Simulation summary

When Ag3SCl [No. 4] is calculated with r²SCAN, the electron m* (∥ b) is 0.22 mₑ, the electron effective mass me* at 9° from the (001) normal is 0.24 mₑ and the effective electron mass at 9° to the a direction is 0.47 mₑ.
When Tl2AgBr2Cl2 [Pmm2] is calculated with r2SCAN+rVV10, the electron m* (∥ b) is 1.6 mₑ and the electron mass parallel to the c-axis is 2.6 mₑ.